The reaction MoO2Cl* + H2 → MoHOCl(OH)* on amorphous TiO2 with 4.1 OH per nm², carrying the product of O-H* + MoO2Cl2 → O-MoO2Cl* + HCl (1.46 nm² cell) was studied in r2SCAN+rVV10 (remark: one patch of a glass that a learned potential made; the precursor's own reaction is doubtful), where its H–O separation at the saddle point for the bond that forms equals 1.29 Å, its Mo–H separation at the saddle point for the bond that forms equals 1.89 Å, its interatomic H–H distance at the TS for a bond that breaks equals 0.96 Å and its lower bound on the imaginary frequency along the reaction coordinate at the transition state equals 1356 cm⁻¹.
Within r2SCAN+rVV10, the reaction BuSH → SBu* + H* (by S-H scission; BuSH = butanethiol) on hydroxylated monoclinic ZrO2(-111) facet bearing 4.5 bridging OH groups per square nanometer (in-plane cell area 1.33 nm²) is found to have a H–O separation at the saddle point for the bond that forms of 1.36 Å, a S–Zr separation at the saddle point for the bond that forms of 2.79 Å, a S–H separation at the saddle point for the bond that breaks of 1.52 Å and a lower bound on the imaginary frequency along the reaction coordinate at the transition state of 457 cm⁻¹.